r2SCAN gives the (210) facet of cubic neodymium(III) nitride (NdN) (Fm-3m) (terminated by a half layer of NdN over NdN) an E_vac − E_F of 2.79 eV.
r²SCAN with HSE06 band edges gives N on S's site in AgPbAsS3 (P21/c) (site 4e at 0.38 0.72 0.64) an E(+/0) - E_VBM of 0.22 eV, an E_CBM - E(+/0) of 1.87 eV, an E(0/-) - E_VBM of 0.42 eV and an E_CBM - E(0/-) of 1.66 eV.
r2SCAN predicts that the (102) surface of LaMoAsO (P4/nmm) (ending in MoO over As) has an E_vac − E_F of 3.23 eV.
r²SCAN+rVV10 with HSE06 band edges gives S on the Sn site in monoclinic GeS₃Sn (P2₁/c) (remark: further charges may be stable) a photoluminescence linewidth at 300 K for recombination of a conduction-band electron with the defect in charge state +1 of 0.38 eV.
r2SCAN predicts that 2H-calcium digermanide(10-11) surface (terminated by Ca over Ge and, on the other side, terminated by Ge over Ge and Ge) has a mean surface energy γ of 0.85 J/m^2 and an azimuthally averaged mean surface stress (tensile > 0) of 0.9 N/m.
r2SCAN gives the (110) surface of LaMoO4F (C2/m) (ending in F over O) a surface energy of 0.52 J/m^2.
HSE06 gives a random mixed crystal of CaAl₃GaO₇ (C2/c) a theoretical E_g^SOC of 5.41 eV and a theoretical band-gap bowing of 0.42 eV.
r²SCAN+rVV10 gives trigonal As₂Ge₂Se₅ (P-3m1) an E_exfol of 20.3 meV/Å², a per-atom exfoliation energy of 29 meV atom⁻¹, an ionisation energy of the monolayer of 5.08 eV and a 1L electron affinity of 4.46 eV.